Calculated properties

r2SCAN meta-GGA gives the (110) surface of TaTiSi4 (space group F222) (4.1 Å film) a γ_surf of 2.26 J/m^2. PET-OMAD-S+D3(BJ) (machine-learned potential) gives the (110) surface of H4NBr (space group P-43m) (14.0 Å film) a γ_surf of 0.28 J/m^2. MS2 gives the (11-20) surface of AlB2-type VB2 (space group P6/mmm) (9.0 Å film) (remark: doubtful: it includes the strain energy of another functional's geometry) a γ_surf of 3.32 J/m^2. PET-OMat-S (machine-learned potential) predicts that the (110) surface of Pd2CoFe (space group Pmmm) (8.7 Å film) has a γ_surf of 1.56 J/m^2. r2SCAN meta-GGA gives the (100) surface of V3B2 (space group P4/mbm) (11.5 Å film) (remark: doubtful: it includes the strain energy of another functional's geometry) a γ_surf of 4.15 J/m^2. PET-OMat-S (machine-learned potential) gives the (100) surface of Ni2FeMn (space group I-4m2) (7.0 Å film) (remark: not the ground state) a γ_surf of 2.31 J/m^2. PBE+D3(BJ) gives the (010) surface of Bi2AgS3Br (space group P2_1/m) (8.0 Å film) (remark: doubtful: it includes the strain energy of another functional's geometry) a γ_surf of 0.63 J/m^2. DFT (PBEsol) predicts that the (110) surface of NbTiC2 (space group P4/mmm) (8.8 Å film) has a γ_surf of 1.68 J/m^2. MACE-MPA-0 (machine-learned potential) predicts that the (001) surface of CoMn2 (space group Fmmm) (18.0 Å film) has a γ_surf of 2.93 J/m^2. rigid-ion Morse (force field) predicts that the (10-10) surface of ZnMg2O3 (space group P-3m1) (7.8 Å film) has a γ_surf of 2.77 J/m^2. PET-MAD-S 1.6 (machine-learned potential) predicts that the (0001) surface of Mg2CaSb2 (space group P-3m1) (14.9 Å film) has a γ_surf of 0.59 J/m^2. DFT (PBE) predicts that the (10-10) surface of Al5W (space group P6_322) (12.6 Å film) (remark: doubtful: it includes the strain energy of another functional's geometry) has a γ_surf of 2.03 J/m^2. DFT-LDA gives the (10-10) surface of SiC (space group P6_3/mmc) (12.4 Å film) a γ_surf of 3.65 J/m^2. In the lab, SiC (phase not stated) shows a mean surface energy of 2.8 J/m² (ceramic). DFT (PBE) gives the (110) surface of inverse Heusler RuMn2Si (4.1 Å film) a γ_surf of 2.27 J/m^2. PET-OMat-S (machine-learned potential) gives the (001) surface of HfTa2Ge2Si4 (space group C222) (6.7 Å film) a γ_surf of 2.07 J/m^2. PET-OMat-S (machine-learned potential) predicts that the (100) surface of Te2Se (space group C2) (18.0 Å film) has a γ_surf of 0.09 J/m^2.